First-principles data

Nb-V-Pt compound NbV4Pt5 [P4/mmm] by HISS → near-Fermi-level density of states (DOS, window half-width ≈ 0.4 eV) 0.425 states/eV per atom
MgPb3S3Se [Cm], (010) surface, 8.2 Å film by r2SCAN+rVV10 → γ_surf 0.48 J/m^2
quadruple perovskite Al4Mn3YO12, substitutional zinc on the manganese site, sublattice concentration 1/6 by PBEsol+DMFT (remark: not the ground state) → largest persistent d-electron local moment in the paramagnet 3.971 Bohr magnetons, maximum instantaneous local moment of a d shell 4.053 Bohr magnetons
RuIrPd [P3m1], (11-20) surface, 4.1 Å film by PBEsol → near-Fermi-level density of states (DOS, window half-width ≈ 0.2 eV) 1.540 states/eV per atom
AsP, neutral vacant arsenic site in a sheet, 32-site supercell, μ_P at the P-rich limit by r2SCAN (remark: doubtful: a missing or small moment may come from starting with too little spin, or none) → E_form 3.11 eV
Au-Sn compound Au8Sn [I4/mmm] by PET-OMat-S (machine-learned potential) → volume 18.6 Å3/atom
zirconium tin oxide Zr6Sn2O [P4/mnc], substitutional titanium on the zirconium site (13-fold site), sublattice concentration 1/24 by rev-vdW-DF2 (remark: doubtful: it includes the strain energy of another functional's geometry) → substitution energy E_sub 0.40 eV
Mo2Co3RhCu2 [C222] by SevenNet-l3i5 (machine-learned potential) → volume 12.5 Å3/atom
Mg-Zr-Zn compound MgZrZn2 [P4/mmm] by PBEsol → volume 17.3 Å3/atom
Y3Sc2InN6 [C2/m] by HSE06 → computed maximum bandgap in the neighbourhood of the Fermi energy 1.665 eV, computed occupied-unoccupied gap 1.665 eV
iridium sulfide Ir2S3 [Pbcn], (010) surface, 9.0-Å-thick slab by HSE06 → computed direct band gap 0.839 eV
cesium calcium zinc selenide Cs2CaZn2Se4 [C2/m] by PET-OMAD-S+D3(BJ) (machine-learned potential) → bulk modulus 33 GPa
Mg15Sb [P-6m2], Ag substituting for Mg (site 2 of 5), 1 in 45 by r2SCAN → near-Fermi-level density of states (DOS, window half-width ≈ 0.4 eV) 0.360 states/eV per atom
Y7Pt3 [P63mc], neutral Y vacancy (site 3 of 3), 40-atom cell, Pt-rich by PBEsol → E_form 0.67 eV
tantalum gallium nitride Ta3GaN [Cmcm] by HSE06 → computed band-gap energy 0.00 eV
PbSbO2I [Cmcm] by HSE06 → formation energy per atom -1.12 eV/atom
Sn6Te3Se2 [C2/m] by r2SCAN → mean nearest-neighbour (NN) distance of selenium for a coordination number of 6 3.049 Å, mean nearest-neighbour (NN) distance of tellurium for a coordination number of 6 3.162 Å
GaZr2C MAX phase(10-10) slab, 14.3-Å-thick slab by PBEsol → average nearest-neighbor distance 2.401 Å, slab thickness between the outermost nuclei 12.88 Å, separation of the closest pair of atoms 2.189 Å
Hf4SiN3 [P63/mmc], neutral helium interstitial, 64-atom cell, μi = μi(pure element) by r2SCAN+SOC (remark: doubtful: it includes the strain energy of another functional's geometry) → E_form 2.99 eV
calcium scandium selenide CaScSe2 [R-3m], (10-10) surface, 4.5-Å-thick slab by HSE06 (remark: doubtful: it includes the strain energy of another functional's geometry) → γ_surf 0.76 J/m^2
Sn2SiGeN4 [Cm] by PBEsol → CBM effective mass 0.28 m_0
Sc-Ag-Zn-Ga compound Sc4Ag2ZnGa [R-3m], (11-20) surface, 9.5-Å-thick slab by HISS → near-Fermi-level density of states (DOS, window half-width ≈ 0.2 eV) 0.594 states/eV per atom
In2CuSe3Cl [Cm] by r2SCAN → computed direct band gap 0.511 eV
Mo3WS3Te5 [Pm] by HSE06 → computed maximum bandgap in the neighbourhood of the Fermi energy 1.087 eV, computed occupied-unoccupied gap 1.087 eV
orthorhombic SiS2 by vdW-DF-cx → computed maximum bandgap in the neighbourhood of the Fermi energy 2.639 eV, computed occupied-unoccupied gap 2.639 eV
Y-Pt-Cu-Ga compound Y2Pt3CuGa4 [C222], substitutional lutetium on the yttrium site, sublattice concentration 1/6 by PET-OMAD-S (machine-learned potential) (remark: doubtful: it relaxed to a cell whose proportions differ from the given one's by over 8%) → substitution energy E_sub 0.43 eV
Ta-Nb-Cu-Al compound TaNbCu3Al3 [P4mm], substitutional lithium on the copper site (next to 2 Al, 6 Cu, 2 Nb and 2 Ta), sublattice concentration 1/12 by WC (remark: doubtful: it includes the strain energy of another functional's geometry) → substitution energy E_sub 0.68 eV
Cu3PS4 [I-42m], substitutional germanium on the phosphorus site, sublattice concentration 1/4 by PBEsol → substitution energy E_sub -0.30 eV
barium palladium arsenide Ba2Pd3As3 [Immm] by rev-vdW-DF2 → near-Fermi-level density of states (DOS, window half-width ≈ 0.4 eV) 0.384 states/eV per atom
barium ruthenium nitride Ba3RuN3 [P63/m], (0001) surface, 5.5-Å-thick slab by LDA (remark: doubtful: it includes the strain energy of another functional's geometry) → γ_surf 0.78 J/m^2
tantalum chloride TaCl4 [C2/m], substitutional niobium on the tantalum site, sublattice concentration 1/12 by mBEEF (remark: doubtful: it includes the strain energy of another functional's geometry) → substitution energy E_sub -0.18 eV
Zn4S3Te [Cm], As substituting for S (site 5 of 6), 1 in 12 by PBEsol (remark: doubtful) → net magnetic moment of the simulation cell (spin only) 0.339 Bohr magnetons, largest on-site spin moment 0.091 Bohr magnetons